At the r2SCAN+D3(BJ)-ATM level, Cs3 Hg2 Rb3 Te3 Zn1 (space group #44) (remark: doubtful: it includes the strain energy of another functional's geometry) shows an enthalpy of mixing ΔH_mix from the F-43m end members CsRbHgTe and CsRbZnTe of 0.108 meV/atom.